Simulation summary

DFT (r2SCAN) predicts that the (001) surface of NbCr2C2 [Cmcm] has a surface energy of 1.91 J/m2.
DFT (r2SCAN) predicts that an In1 O4 V1(112) slab [Cmcm, #63] has a surface energy of 0.81 J/m2.